Calculated properties

Formula	Symmetry	Functional	Remark	Result
orthorhombic ordered LiGa0.5Al0.5O2	C2221, No. 20	DFT (r2SCAN)	-	net magnetic moment μ 0.00 Bohr magnetons per atom
pyrochlore lutetium pyrogermanate	Fd-3m, No. 227	DFT (r2SCAN)	-	calculated E_gap 4.11 eV
hexagonal K6MnTe4	P63mc, No. 186	r²SCAN+rVV10	-	mass density 3.11 g/cc; formation energy with respect to competing phases -14 meV atom⁻¹; E_coh 2.89 eV atom⁻¹
orthorhombic NaBaAs	Pnma, No. 62	r²SCAN+rVV10	the crystal is unstable	energy released on O2 uptake 7.14 eV per molecule
cubic Ba3AsI3	-	r²SCAN+rVV10	-	calculated E_gap 0.99 eV
Ra2CrWO6	I4/mmm	r²SCAN+U	-	heat of formation -2.65 eV atom⁻¹
tetragonal trirubidium heptaphosphide	P41, No. 76	hybrid DFT (HSE06)	-	calculated E_gap 2.93 eV
orthorhombic BaMgCl4	Pnna, No. 52	r²SCAN+rVV10	-	heat of formation -2.57 eV atom⁻¹